Computed values

crystal	space group	case	theory	remark	conduction-band effective mass [m0]
ScY<sub>3</sub>O<sub>6</sub>	R3, no. 146	-	AK13	doubtful	2.24
CrKTeO<sub>6</sub>	P312, no. 149	5 GPa	DFT (r2SCAN)	-	3.77